DFT results

compound	symmetry	method	remark	formation energy from the elements [eV/atom]
CdMg2ZnS4	P3m1	r²SCAN	-	-1.3
LaPtSnSi	Cmcm	BEEF-vdW	-	-0.9
In6O	R-3m	PBEsol	-	-0.1
HfZrS3Te	P3m1	r²SCAN	doubtful: it includes the strain energy of another functional's geometry	-1.6
In4ZnP4S	R3m	SevenNet-0 (machine-learned potential)	-	-0.3
NaGe6	Cmcm	r²SCAN	-	0.0
ScNi6Bi	P4/mmm	SevenNet-l3i5 (machine-learned potential)	-	-0.1
Fe3Si2	R-3m	AM05	-	-0.4